* interfacial diffusion of Ag at the Cu(111)/TaN(0001) coincidence interface with N-terminated WC-type TaN, coincidence-site match of 4:3 surface cells, θ = 30°, TaN strain -0.6%, -0.6%: RPBE (remark: the same calculation in r2SCAN missed its lab check; an idealized interface) E(substitutional Ag) − E(most stable Ag state there) 0.00 eV, ΔE(Ag_Cu–V_Cu) vs. the lowest-energy Ag configuration there 0.12 eV